Compound  Symmetry  Method  Energy of formation [eV per atom]
hexagonal PtGdSb  No. 189  DFT-PBE  -1.0
TiMnRh2  P4/mmm  DFT-r2SCAN  -0.7